Computed values

Q: What does r2SCAN meta-GGA give for beta-NaFeO2-type magnesium silicon nitride (remark: signs depend on the cell's orientation)?
A: The ionic contribution to the electro-optic coefficient r33 is 1.04 pm/V, the ionic contribution to the electro-optic coefficient r13 is -0.59 pm/V, the ionic contribution to the electro-optic coefficient r23 is -0.71 pm/V, the ionic contribution to the electro-optic coefficient r51 is -0.44 pm/V and the ionic contribution to the electro-optic coefficient r42 is -0.36 pm/V.

Q: What does r2SCAN meta-GGA give for SrBiO3 [R3] (remark: signs depend on the cell's orientation)?
A: The ionic contribution to the electro-optic coefficient r41 is 3.47 pm/V, the ionic contribution to the electro-optic coefficient r33 is 1.43 pm/V, the ionic contribution to the electro-optic coefficient r51 is -2.19 pm/V, the ionic contribution to the electro-optic coefficient r22 is 2.28 pm/V, the ionic contribution to the electro-optic coefficient r11 is -0.88 pm/V and the ionic contribution to the electro-optic coefficient r13 is -0.87 pm/V.